Q: What does r²SCAN+rVV10 give for a nanosheet of Sc2CF2 (space group P-3m1) (1 layer)?
A: The electron affinity χ is 3.83 eV.

Q: What does optB86b-vdW give for Ta substituting for Y in Mg2Y (space group I41/amd) (1 in 8) (remark: doubtful: it includes the strain energy of another functional's geometry)?
A: The substitutional energy is 1.75 eV.